DFT results

reaction of Al(CH3CH(CH2)CH3)2* with TiI4* to form Al(CH3CH(CH2)CH3)2I* and TiI3* on Al-terminated Al3Ti(110) by harmonic transition-state theory on r2SCAN+rVV10//rev-vdW-DF2 (remark: the same calculation in rev-vdW-DF2 missed its lab check on barriers; may include the slab's own magnetism) -> log10 of the forward rate constant in s⁻¹ (200 °C, per site at unit coverages) 5.0, log10 of the forward rate constant in s⁻¹ (300 °C, per site at unit coverages) 6.2, log10 of the forward rate constant in s⁻¹ (400 °C, per site at unit coverages) 7.1, log10 of the backward rate constant in s⁻¹ (300 °C, per site at unit coverages) 6.9
the reaction Mo(CH2CHCH2)Cp(CO)2* → Mo(CH2CHCH2)(CO)2* + (Cp)* on Mo(321) precovered with 10.8 NH per nm², 1.67 nm² cell by harmonic transition-state theory on r2SCAN+rVV10//rev-vdW-DF2 (remark: the same calculation in rev-vdW-DF2 missed its lab check on clean surfaces' barriers; an adsorbed state may be short-lived; it may split as it lands; the path may rise further; only an estimate, as no saddle converged; may be too fast, as any rise to the separated fragments isn't counted) -> log10 of the forward rate constant in s⁻¹ (200 °C) -7.6, log10 of the forward rate constant in s⁻¹ (300 °C) -4.1, log10 of the forward rate constant in s⁻¹ (400 °C) -1.6
the reaction HI* → H* + I* on Ru(0001) precovered with 1.3 hfac per nm², 1.59 nm² cell, hfac: hexafluoroacetylacetonate by harmonic transition-state theory on RPBE//rev-vdW-DF2 (remark: the saddle is mainly another motion than the bond's breaking) -> log10 of the forward rate constant in s⁻¹ (200 °C) 11.8, log10 of the forward rate constant in s⁻¹ (300 °C) 12.0, log10 of the forward rate constant in s⁻¹ (400 °C) 12.2, log10 of the backward rate constant in s⁻¹ (300 °C, per site at unit coverages) -6.2
reaction AlH2(CH3O)* → AlH2* + CH3O* on Al-terminated D0₂₃-ZrAl3(110) by harmonic transition-state theory on RPBE//rev-vdW-DF2 -> log10 of the forward rate constant in s⁻¹ (200 °C) 5.1, log10 of the forward rate constant in s⁻¹ (300 °C) 6.4, log10 of the forward rate constant in s⁻¹ (400 °C) 7.4, log10 of the backward rate constant in s⁻¹ (300 °C, per site at unit coverages) 8.3, log10 of the reaction probability per collision from the gas (300 °C) 0.0
reaction Al(N(CH3)2)(Me-amd)* → Al(Me-amd)* + N(CH3)2* on Al/Cu-terminated θ-CuAl2(101), Me-amd: N,N'-dimethylacetamidinate by harmonic transition-state theory on rev-vdW-DF2 (remark: this method missed its lab check on barriers) -> log10 of the forward rate constant in s⁻¹ (200 °C) 5.3, log10 of the forward rate constant in s⁻¹ (300 °C) 6.7, log10 of the forward rate constant in s⁻¹ (400 °C) 7.8, log10 of the backward rate constant in s⁻¹ (300 °C, per site at unit coverages) 9.5
Si3H8* → SiH3SiHSiH3* + H* on δ-Ni2Si(100) (b < a < c), Ni-terminated, 13.4 Si nm⁻² precoverage, 1.05 nm² cell by harmonic transition-state theory on RPBE//rev-vdW-DF2 (remark: the reactant is unbound in this method, so this means little) -> log10 of the forward rate constant in s⁻¹ (200 °C) 7.8, log10 of the forward rate constant in s⁻¹ (300 °C) 8.6, log10 of the forward rate constant in s⁻¹ (400 °C) 9.2
dissociation of adsorbed Si3H8 into SiH3SiHSiH3* and H* on Si-terminated WSi2(112) (tetragonal phase) bearing 4.0 N(CH3)2 per nm², 1.24 nm² cell by harmonic transition-state theory on r2SCAN+rVV10//rev-vdW-DF2 (remark: the same calculation in rev-vdW-DF2 missed its lab check on clean surfaces' barriers) -> log10 of the forward rate constant in s⁻¹ (200 °C) -0.4, log10 of the forward rate constant in s⁻¹ (300 °C) 1.6, log10 of the forward rate constant in s⁻¹ (400 °C) 2.9, log10 of the backward rate constant in s⁻¹ (300 °C, per site at unit coverages) 0.1, log10 of the reaction probability per collision from the gas (300 °C, if the layer doesn't block it) -11.5
decomposition step of surface-bound cyclic CH(CH2CH3)CH2CH2CH2CH2 to cyclic C(CH2CH3)CH2CH2CH2CH2 plus adsorbed H on Co/Si-terminated CoSi2(110) by harmonic transition-state theory on RPBE//rev-vdW-DF2 (remark: the reactant is unbound in this method, so this means little) -> log10 of the forward rate constant in s⁻¹ (200 °C) -1.8, log10 of the forward rate constant in s⁻¹ (300 °C) 0.7, log10 of the forward rate constant in s⁻¹ (400 °C) 2.5